hexagonal perovskite Ba₃MgSb₂O₉ was studied in HSE06 hybrid DFT, where its theoretical E_gap equals 4.82 eV.

Within HSE06 hybrid DFT, CaAs2P (P-1) is found to have a theoretical E_gap of 0.17 eV.

trigonal Ag₂GaAlO₄ (No. 164) was studied in r2SCAN+rVV10, where its theoretical E_gap equals 1.49 eV.

K2CeO3 (C2/m) was studied in HSE06 hybrid DFT, where its theoretical E_gap equals 4.20 eV.